First-principles data

With r2SCAN+D3(BJ), we obtain for a neutral Ga vacancy defect (VGa) (site 2 of 6) in trigonal Ga$_6$Al$_2$AsSb$_7$ (P3m1, no. 156) (48-atom supercell, referenced to the pure elements) (remark: doubtful: it includes the strain energy of another functional's geometry) an E$_f$ of 2.67 eV.

Calculations on a neutral Nb antisite on the Mo site (NbMo) (site 4 of 4) in cubic NbMo$_{15}$ (Pm$\bar{3}$m, no. 221) (32-atom cell, Nb-rich growth conditions) with WC (remark: doubtful: it includes the strain energy of another functional's geometry) yield an E$_f$ of -0.40 eV.

With MACE-MPA-0 (machine-learned potential), we obtain for neutral H at an interstitial site (H$_\text{i}$) in rhombohedral Ti$_2$Fe$_3$Sb$_2$ (R3m, no. 160) (28-atom supercell, referenced to the pure elements) an E$_f$ of 0.03 eV.

With r2SCAN+D3(BJ), we obtain for a neutral Pt-on-Th antisite in ThPtIn (P-62m) (27-atom cell, from the pure elements) an E$_f$ of 2.49 eV.